{"formula": "Cu", "sg": "Fm-3m, cubic", "case": "cleavage fracture on a (111) plane decorated with Ru_Cu substitutional defects, Ru coverage of the plane 18.09 atoms nm⁻² or 1 per primitive 1×1 cell, no net cell charge, cleavage through a 2.06 Å interlayer gap", "xc": "PBEsol on rescaled r²SCAN geometries", "remark": "not checked against measurements; may be of another magnetic state", "relaxed work of separation (both faces together) [J/m²]": 3.92}
{"formula": "Ru", "sg": "P63/mmc, hexagonal", "case": "cleavage along the (11-22) plane, split where the atomic layer spacing is 1.14 Å", "xc": "r2SCAN meta-GGA", "remark": "not checked against measurements", "relaxed work of separation (both faces together, in the 1×1 cell) [J/m²]": 6.83, "rigid work of separation (both faces together, unrelaxed) [J/m²]": 7.15, "peak traction (in rigid separation) [GPa]": 44.1, "opening at the peak traction [Å]": 0.54, "rigid work of separation per broken bond [eV]": 0.75}
{"formula": "TiSi2", "sg": "Cmcm, orthorhombic", "case": "cleavage along the (100) plane, C49 structure (a < c < b), atoms of the cut plane divided between the halves, one face ending in 1 Ti and 1 Si per cell, the other in 1 Ti and 3 Si per cell", "xc": "RPBE on rescaled r²SCAN geometries", "remark": "not checked against measurements", "relaxed work of separation (both faces together, in the 1×1 cell) [J/m²]": 3.53}
{"formula": "BeTe", "sg": "F-43m, cubic", "case": "cleavage along the (100) plane, stepped fracture surface, lateral cell size 5.66 Å by 5.66 Å", "xc": "r²SCAN+rVV10 on r²SCAN geometries", "remark": "not checked against measurements; the clean faces are a reconstruction, which may need heat to form; may depend on the slab's thickness", "relaxed work of separation (both faces together, for the lowest structure found in r2SCAN) [J/m²]": 1.763}
{"formula": "Sc", "sg": "P63/mmc, hexagonal", "case": "cleavage along the (10-11) plane, split where the atomic layer spacing is 2.10 Å", "xc": "RPBE on rescaled r²SCAN geometries", "remark": "not checked against measurements", "relaxed work of separation (both faces together, in the 1×1 cell) [J/m²]": 2.24, "rigid work of separation (both faces together, unrelaxed) [J/m²]": 2.32, "peak traction (in rigid separation, estimated at r2SCAN's peak opening) [GPa]": 9.99}
{"formula": "MgAl2O4", "sg": "Fd-3m, cubic", "case": "cleavage along the (111) plane, spinel structure, a corrugated cut whose sides interlock by 0.65 Å, with Mg outermost on one side and O on the other", "xc": "HSE06 on r²SCAN geometries", "remark": "not checked against measurements; may depend on the slab's thickness", "relaxed work of separation (both faces together, in the 1×1 cell) [J/m²]": 5.37}
{"formula": "CuZn", "sg": "Pm-3m, cubic", "case": "cleavage along the (111) plane, split across an interplanar gap of 0.84 Å, exposing zinc on one face and copper on the opposite face", "xc": "r²SCAN+rVV10 on r²SCAN geometries", "remark": "not checked against measurements; may depend on the slab's thickness", "relaxed work of separation (both faces together, in the 1×1 cell) [J/m²]": 3.80}
{"formula": "Rh", "sg": "Fm-3m, cubic", "case": "cleavage fracture on a (111) plane decorated with Ni_Rh substitutional defects, nickel sheet concentration 4.0/nm², equivalent to 1 in every 4 primitive planar cells, neutral supercell, split at an interlayer distance of 2.19 Å", "xc": "PBEsol on rescaled r²SCAN geometries", "remark": "not checked against measurements; may be of another magnetic state", "relaxed work of separation (both faces together) [J/m²]": 4.83}
{"formula": "NbC", "sg": "Fm-3m, cubic", "case": "cleavage along the (111) plane, split across an interplanar gap of 1.29 Å, exposing carbon on one face and niobium on the opposite face", "xc": "RPBE on rescaled r²SCAN geometries", "remark": "not checked against measurements; may be of another magnetic state; may depend on the slab's thickness", "relaxed work of separation (both faces together, in the 1×1 cell) [J/m²]": 7.51}
{"formula": "LiF", "sg": "Fm-3m, cubic", "case": "cleavage along the (111) plane, split across an interplanar gap of 1.15 Å, exposing lithium on one face and fluorine on the opposite face", "xc": "HSE06 on r²SCAN geometries", "remark": "not checked against measurements; a lower structure may be missing; may depend on the slab's thickness", "relaxed work of separation (both faces together, in the 1×1 cell) [J/m²]": 9.85}
{"formula": "HfC", "sg": "Fm-3m, cubic", "case": "cleavage along the (111) plane, cut with steps, periodic cell with sides 6.56 and 6.56 Å and included angle 60°", "xc": "r²SCAN+rVV10 on r²SCAN geometries", "remark": "not checked against measurements; r2SCAN probably overstates the clean faces' magnetism; may depend on the slab's thickness", "relaxed work of separation (both faces together, for the lowest structure found in r2SCAN) [J/m²]": 7.30}